{"formula": "ZrCp(NMe2)3 adsorbed on TiN(111), with a full layer of O in the places of the next N", "case": "molecular adsorption, coverage 0.68 nm⁻²", "xc": "vdW-DF2", "remark": "an idealized termination; a bond of the surface opens", "shortest bond from adsorbate N to surface Ti [angstrom]": 2.09}